Simulation summary

We ran r²SCAN on Al$_6$As$_6$GaN in #8 and found that its ρ$_{calc}$ is 4.013 g/cm3, its mean nearest-neighbor separation is 2.299 Å, its unit-cell edge length a is 16.72 Å, its length of lattice vector b is 3.891 Å, its lattice parameter c is 9.500 Å and its conventional-cell β is 111.4 degrees.
When tin sulfide (Sn$_5$S$_7$) in #164 is calculated with r2SCAN+rVV10, the ρ$_{calc}$ is 4.875 g/cm3, the mean nearest-neighbor separation is 2.665 Å, the unit-cell edge length a is 3.872 Å, the lattice parameter c is 21.47 Å and the average distance from the S site to the atoms in its nearest-neighbour shell is 2.744 Å.
We ran r²SCAN on Sc2SbSe in R-3m and found that its ρ$_{calc}$ is 5.260 g/cm3, its mean nearest-neighbor separation is 2.817 Å, its unit-cell edge length a is 4.008 Å, its lattice parameter c is 19.79 Å and its average of the 6 shortest interatomic distances from the Se site is 2.791 Å.
When Ca2UCdO6 in Fm-3m is calculated with HSE, the ρ$_{calc}$ is 5.807 g/cm3, the mean nearest-neighbor separation is 2.241 Å, the unit-cell edge length a is 8.445 Å and the average of the 12 shortest interatomic distances from the Ca site is 2.987 Å.
When intermetallic Ag$_5$Al$_6$ in #71 is calculated with r²SCAN, the ρ$_{calc}$ is 6.202 g/cm3, the mean nearest-neighbor separation is 2.703 Å, the unit-cell edge length a is 4.184 Å, the length of lattice vector b is 7.224 Å, the lattice parameter c is 12.42 Å and the average distance from the Ag site to the atoms in its nearest-neighbour shell is 2.924 Å.
When lanthanum chromium silicide (LaCrSi) in #129 is calculated with GGA-PBEsol, the ρ$_{calc}$ is 5.899 g/cm3, the mean nearest-neighbor separation is 2.663 Å, the unit-cell edge length a is 4.227 Å, the lattice parameter c is 6.899 Å and the average of the 4 shortest interatomic distances from the Cr site is 2.459 Å.
We ran r²SCAN on Nb4V4Ru4Al3Ga in P-43m and found that its ρ$_{calc}$ is 7.792 g/cm3, its mean nearest-neighbor separation is 2.689 Å, its unit-cell edge length a is 6.222 Å and its average of the 8 shortest interatomic distances from the V site is 2.694 Å.
We ran r²SCAN on V3SiO in Cmcm and found that its ρ$_{calc}$ is 5.793 g/cm3, its mean nearest-neighbor separation is 2.110 Å, its unit-cell edge length a is 2.598 Å, its length of lattice vector b is 11.43 Å, its lattice parameter c is 7.603 Å and its average of the 2 shortest interatomic distances from the V site is 2.034 Å.